{"formula": "TlHg3O2", "sg": "Pmma", "xc": "PBE", "density [g/cm³]": 8.298, "mean distance to the nearest neighbour [Å]": 2.282, "lattice constant a [Å]": 8.076, "lattice constant b [Å]": 6.437, "lattice constant c [Å]": 6.453, "mean distance from the Tl site to its 2 nearest neighbours [Å]": 2.156}